monoclinic HfO2 in P21/c, N on O's site next to Y on Hf's site, charge +3, spin 1/2, on the O site with 3 Hf at a mean 2.08 Å, about C1 symmetry, nucleus: O with 1 N at 1.36 Å and 3 Hf at 2.26 to 2.36 Å, 1.36 Å from the atom with the most spin; r²SCAN on HSE06 geometries (remark: in a test radical the isotropic part was over 25% off the all-electron value); ¹⁷O Fermi contact term -21.3 MHz; ¹⁷O dipolar hyperfine coupling T (A∥ = a_iso + 2T) -21.8 MHz
the reaction RuCl2(CO)3* → RuCl2(CO)2* + CO* on Ru(0001) precovered with 23.6 B per nm², 1.02 nm² cell; rev-vdW-DF2 (remark: this method missed its lab check on clean surfaces' barriers; the layer has a lower arrangement that the search missed; the barrier may be too high, as the path starts above the reactants' lowest state; the saddle has no imaginary mode on a rigid slab; the search may have missed a lower arrangement of the layer; a lower path, on which other bonds change too, may exist); transition-state energy referenced to the vapor-phase reactant -2.10 eV; change in transition-state energy from the clean surface, with both energies relative to the gas 2.54 eV
single V atom on freestanding monolayer 1H-WSe2 with one W and its six coordinating Se atoms removed, adatom at its binding site; r²SCAN+rVV10 (remark: this method missed its lab check); d_⊥ from the sheet mid-plane 0.03 angstrom
HfO2:Ba (6.25 cat%) in the monoclinic P21/c phase with compensating V_O on 3.12% of sites, ε_xx = ε_yy = +2% referred to the polar phase's (111) plane, this phase's own lowest-energy orientation, one SQS realization, Hf30Ba2O62; r²SCAN+rVV10 (remark: the monoclinic phase is strongly distorted); cell volume divided by the number of cation sites 35.96 Å3; mean biaxial stress (tension positive) 4.8 GPa
CH3CH2CH2CH2 on Al/Cu-terminated θ-CuAl2(101); r²SCAN+rVV10//rev-vdW-DF2 (remark: the same calculation in rev-vdW-DF2 missed its lab check); energy of formation from CH4(g) and H2(g) 2.23 eV
amorphous Ga-Zn oxide (Ga:Zn = 1:5), O atom (bonded to 4 Zn; 3.18 Å from the defect) at interstitial H (charge +1; as a hydroxyl; nearest metals Zn at 2.3 Å, Zn at 2.5 Å, Zn at 2.5 Å, Zn at 2.6 Å and Zn at 2.7 Å); DFT (r2SCAN) (remark: such values missed their lab check; a learned potential made the glass); C_Q (e²qQ/h) of ¹⁷O 2.23 MHz; EFG tensor asymmetry 0.47
amorphous oxide of In and Zn in the atomic ratio 1:5, Zn atom (bonded to 4 O at 1.95 to 2.04 Å), defect-free quenched configuration #5; LAK on r²SCAN geometries (remark: such values missed their lab check; a learned potential made the glass); ⁶⁷Zn quadrupolar coupling constant C_Q 33.3 MHz
beta-Si3N4 in P63/m, Au on Si's site, charge -3, Au relaxed off the site; HSE06 (partly with r²SCAN force constants) + T-matrix (remark: not checked against measurements; the defect's scattering is probably a little low; a charged defect's resonance can depend on the cell's size; this method makes the pure crystal's conductivity far too high); lowest resonance frequency of phonon scattering from scattering phase shifts, sharp and broad resonances alike 1.8 THz
amorphous indium gallium zinc oxide with an atomic ratio of In:Ga:Zn = 1:4:1, Zn atom (neighbours O at 1.90, 2.05, 2.07 and 2.39 Å; H at 1.64 Å; nearest metal Ga at 2.79 Å; 1.64 Å from the defect) at an O vacancy holding one H (charge -1; as H on metal; the missing O was bonded to 3 Ga and 1 Zn; nearest metals Ga at 1.5 Å, Ga at 1.8 Å, Zn at 2.2 Å, Ga at 2.4 Å and Zn at 3.4 Å); r²SCAN ΔSCF (remark: not checked against measurements; a learned potential made the glass; it may ionize in a larger cell; metals trap two of the electrons, and in HSE06 such forms are almost never as stable as charge +1; without the cell's charged background, about 0.2 eV higher per unit of positive charge); Zn 2p core-level binding energy shift relative to the Zn average in the defect-free film -0.11 eV
Mo((CH3)3CN)2Cl2* → Mo((CH3)3CN)Cl2* + (CH3)3CN* over Mo(110) at 6.8 preadsorbed Cl per nm², cell cross-section 1.75 nm^2; rev-vdW-DF2; transition-state Mo–N bond length for the bond being broken 2.58 angstrom; imaginary frequency of the transition state (magnitude, rigid slab) 155 cm-1; total net Bader charge of the adsorbed species in the TS geometry -1.10 e; change in forward activation energy on including zero-point energy -0.02 eV
cubic ordered Ga0.875Al0.125As in F-43m, no. 216, Cl incorporated on the As sublattice, ordered-alloy host, Wyckoff position 16e, coordinated by 4 Ga atoms (mean bond length 2.46 Å); DD-RSH-CAM (remark: a further charge may be stable); most positive stable charge state 2 e; minimum stable charge q_min 0.00 e
fluorinated w-ZnO(10-10) (11.9 F/nm²), ligand transfer F* + Al(NMe2)3 → NMe2* + AlF(NMe2)2, which hands NMe2 to a top Zn atom (originally bonded to 4 F and 1 O), 1.34 nm^2 surface supercell; HSE06-D3(BJ)//r²SCAN+rVV10 (remark: r2SCAN+rVV10 missed its lab check on barriers; a lower path may exist; its electronic state is in doubt; the surface is metastable, as it has a lower form); intrinsic activation energy (relative to the adsorbed reactant) 1.03 eV; transition state energy with respect to the separated reactants -1.12 eV; E_a,rev (from the adsorbed products) 1.32 eV
a bilayer of BiTeBr (Te-Bi-Br from the bottom) on BiTeBr (Br-Bi-Te from the bottom) in AcB CaB stacking, sites lettered from the bottom, anions in capitals; optB86b-vdW (remark: not checked against measurements; sensitive to the choice of valence shells); perpendicular distance between facing atomic planes of neighbouring layers 3.121 angstrom
amorphous Zr2Al2O7, one N2 molecule, at one cell's bottleneck, in a ring of 3 Al, 2 Zr and 5 O atoms, centred 1.27 Å from the nearest atom of the undisturbed glass, closest contact N to O 2.07 Å; r²SCAN+rVV10 (remark: a learned potential made the glass; bonds of the glass change; for the intact gas, which may also react with the glass; the gas is partly an ion, which semilocal DFT favours; one of the path's saddles is unconfirmed, so the barrier may be too low; a lower path may be missing); length of the diffusive jump over the energy barrier 3.1 angstrom; maximum net displacement of a glass atom in the jump over the barrier 1.1 angstrom; single-hop migration barrier from the shallower site (coarser settings) 0.17 eV; hopping barrier for that one jump from its deeper minimum, using coarser settings 2.15 eV
4H-SiC in P63mc, Cd on Si's site, 4H polytype, charge 0, spin 1, on the hexagonal site of Si, about Cs symmetry, nucleus: C with 4 Si at 1.88 to 1.89 Å, 2.89 Å from the atom with the most spin; PBEsol on HSE06 geometries; ¹³C isotropic hyperfine parameter a_iso 4.93 MHz; dipolar ¹³C hyperfine coupling constant T (A∥ = a_iso + 2T) 2.61 MHz; net spin within the atom's Voronoi cell 0.048 electrons
reactant complex of the gas-phase protolysis ScCp3 + N2H4 → Sc(NH2NH)Cp2 + CpH, singlet spin state; ωB97X-D3(BJ); scissile Sc–C bond distance 2.43 angstrom; MBO of the Sc–C bond that breaks in the reaction 0.80; scissile H–N bond distance 1.03 angstrom; MBO of the H–N bond that breaks in the reaction 0.89; scandium–nitrogen distance for the bond that the reaction forms 2.30 angstrom; Mayer bond order for the scandium–nitrogen bond established in the course of the reaction 0.55
gas-phase dissociative electron attachment e⁻ + Ni(CO)2(NCMe) → Ni(CO)(NCMe)⁻ (rearranged) + CO, NCMe: acetonitrile; B2GP-PLYP-D3(BJ)//ωB97X-D3(BJ) (remark: not checked against measurements; the double hybrid and the other functionals disagree; spin-contaminated); 0 K thermochemical limit for the reaction 2.70 eV
an O vacancy near the interface of SiO2 on the polar faces of Al0.25Ga0.75N, 1.8 Å into the amorphous SiO2 from interface 2, the N face, (000-1), of Al0.25Ga0.75N against SiO2, at a site bonded to 1 Ga + 1 Si; hybrid DFT (HSE06) (remark: one site in one model; the defect moves or rebonds away from this site); net spin moment, q = +1 1 μ_B; min. Si-Ga distance across vacancy (charge state +1) 2.93 angstrom; Hirshfeld spin population of the most spin-polarized atom, Ga, charge state +1 0.39 μ_B
amorphous-phase InGaZnO4, O atom (bonded to 3 In; 2.93 Å from the defect) at an O vacancy with one H 4.0 Å away (charge -1; as H on metal; the missing O was bonded to 1 In, 1 Ga and 1 Zn; the metals nearest to the vacant site are Ga at 1.4 Å, In at 1.7 Å, Zn at 2.2 Å, Zn at 3.3 Å and In at 3.5 Å); DFT (r2SCAN) (remark: such values missed their lab check; a learned potential made the glass; metals trap two of the electrons, and in HSE06 such forms are almost never as stable as charge +1); C_Q (e²qQ/h) of ¹⁷O 6.58 MHz; EFG tensor asymmetry 0.54
PtAl in P213, free-standing 0.73 nm thick (100) film, 6 atomic layers, both faces Al/Pt-terminated and cut 0.92 Å above the next Al/Pt layer, with 4.2 Cl atoms/nm² adsorbed in an ordered layer on the top face, 300 K, current along the less conductive in-plane <100> axis; PBEsol on rescaled r²SCAN geometries (remark: not checked against measurements); width-normalised ballistic conductance for a chemical potential shift of -0.2 eV 3.64 G₀/nm; width-normalised ballistic conductance for a chemical potential shift of -0.1 eV 3.48 G₀/nm; width-normalised ballistic conductance for a chemical potential shift of +0.1 eV 3.77 G₀/nm; width-normalised ballistic conductance for a chemical potential shift of +0.2 eV 3.80 G₀/nm
SiO2 on polar 4H-SiC surfaces, added F atom (bonded to 2 Si at 1.69 to 1.84 Å with an angle of 167°; 1.0 Å into the amorphous SiO2 from the interface at the Si face (0001) of 4H-SiC) at an O vacancy with added F (charge +1; 0.9 Å into the amorphous SiO2 from the interface at the Si face (0001) of 4H-SiC) in a stack; PBEsol ΔSCF on HSE06 geometries (remark: atoms' shifts narrowly missed their lab check; one small model of the interface); F 1s XPS peak position in binding energy (4H-SiC VBM at zero, calibrated to one measured peak) 687.92 eV
amorphous oxide of In and Ga in the atomic ratio 1:1, Ga atom (bonded to 4 O; 3.65 Å from the defect) at interstitial H (charge +1; as a hydroxyl; nearest metals Ga at 2.5 Å, In at 2.6 Å, Ga at 2.6 Å, Ga at 2.7 Å and In at 2.8 Å); DFT (r2SCAN) (remark: not checked against measurements; a learned potential made the glass; includes a lasting rearrangement of the glass; without the cell's charged background, about 0.2 eV higher per unit of positive charge; with the core hole its sign may differ); initial-state ΔBE(Ga 1s) vs. the Ga mean in the defect-free film 0.30 eV; initial-state Ga 1s core-level binding energy shift relative to the same atom in the defect-free structure -0.09 eV
zincblende GaAs in F-43m, no. 216, Si incorporated on the As sublattice adjacent to the Ga vacancy, total magnetization (μB): 0 for q = -2, 1 for q = -3; HISS + one-dimensional multiphonon theory with HSE06 coupling (remark: the pair isn't bound at some charges; from an extrapolated curve; other routes probably dominate; such values missed their lab check badly, and real capture can be far faster); direct non-radiative multiphonon capture cross-section for electrons at 300 K, defect initially in charge state -2 3.9e-20 cm²
AlSb in F-43m, Si on Al's site at the Sb core of the 30° Shockley partial, Burgers vector 1/6⟨112⟩, line along ⟨110⟩, glide plane (111), core structure: glide set, with its core atoms paired along the line, one defect per 17.5 Å of line; DFT (r2SCAN) (remark: this method missed its lab check in Si; the core shifts or is rebuilt, so it depends on the defects' spacing; includes the potential of a charged line, which depends on the cell); defect–dislocation interaction energy at E_F = E_g/2 above the VBM, attraction counted as positive, charge -1 at the core and +1 in bulk 0.51 eV; segregation energy to the dislocation for charge state +1, sign chosen so that positive means attraction 0.06 eV; segregation energy to the dislocation for charge state -1, sign chosen so that positive means attraction 1.61 eV